Calculations on orthorhombic Li₃Zr₂TiRh₃Sn₂Ge [Imm2] with r2SCAN+rVV10 yield a decomposition energy ΔE_d (compound minus competing phases) of 15 meV/atom.

Calculations on CePtSn [F-43m] with r2SCAN yield a decomposition energy ΔE_d (compound minus competing phases) of 69 meV/atom.

With r2SCAN, we obtain for SrLa7Ni4Se8S8 [Cm] a decomposition energy ΔE_d (compound minus competing phases) of 26 meV/atom and a density of states at the Fermi level of 0.11 per eV per atom.

With r2SCAN, we obtain for orthorhombic Rb₃Ba₄AgHf₂Zr₂Nb₄O₂₄ [Cmm2] a decomposition energy ΔE_d (compound minus competing phases) of 19 meV/atom.

Calculations on tetragonal SrCoSiH [P4/nmm] with r2SCAN yield a decomposition energy ΔE_d (compound minus competing phases) of 38 meV/atom and a density of states at the Fermi level of 0.28 per eV per atom.

Calculations on orthorhombic trifluorosulfonium tetrafluoroborate [Pnma] with HSE06+D3 yield a decomposition energy ΔE_d (compound minus competing phases) of -19 meV/atom.

With r2SCAN+U, we obtain for orthorhombic TiV₂O₆ [Pmn2₁] a decomposition energy ΔE_d (compound minus competing phases) of 14 meV/atom.

Calculations on trigonal WTeSe [P-3m1] with r2SCAN+rVV10 (remark: with spin-orbit coupling) yield a decomposition energy ΔE_d (compound minus competing phases) of 56 meV/atom.